First-principles data

PBEsol gives Nb2CoNi3Si4 [C222, #21] an energy of mixing from NbNi2Si2 and NbCo2Si2 in the I4/mmm structure of 8.026 meV/atom, a Poisson's ratio (Hill average) of 0.305, a longitudinal speed of sound in a polycrystal of 6.930 km/s, a transverse speed of sound in a polycrystal of 3.667 km/s and an elastic Debye temperature of 524.1 K.